- a free-standing (001) film of 6 cation layers cut from polar orthorhombic (Pca21) HfO2, polar axis c, 1×2 cell, with 2 × (OH⁻ added on the positive face and H⁺ added on the negative face), doped with 1 Zr for Hf per 52 Å² cell, dopants in the outermost cation layer at the polarization's positive face: r²SCAN+rVV10 (remark: not checked against measurements) mean effective co-ordination number of zirconium 4.5, average Zr bond length 2.030 Å, mean net atomic charge of Zr from Bader analysis 2.59 e, mean change in the vectors of bonds distant from the dopant sites 0.00 Å